Within DFT (r2SCAN), brittle cleavage parallel to the (101) crystallographic plane of zirconium disilicide (space group #63) (C49 structure, axes c < a < b, a cut that shares one atomic plane's atoms between the two sides, with Si outermost on one side and Zr and Si on the other) (remark: this cut was chosen for its relaxed work, and a flat one may break fewer bonds) is found to have a dangling-bond density of the as-cut surface of 36.2 per nm².

Cleavage on the (110) plane of CuAl2 (space group I4/mcm) (C16 structure, cut between atomic planes 1.35 Å apart, with 1 Al per cell outermost on one side and 2 Al per cell on the other) was studied in DFT (r2SCAN), where its dangling-bond density of the as-cut surface equals 44.2 per nm² and its elastic stiffness C′_33 (x′_3 along the plane normal) equals 206 GPa.